DFT results

1. Mg₃CdHg₅Zn₃S₁₂ (P31m): PET-MAD-S 1.6 (machine-learned potential) B_0 60 GPa
2. HfSiC₂ (P3m1): PBE B_0 171 GPa